Simulation summary

the interface between NbPt and a-HfO2 was studied in r2SCAN (remark: a learned potential made the glass; this method failed a lab check: effective work function on HfO₂), where its EWF equals 4.05 eV.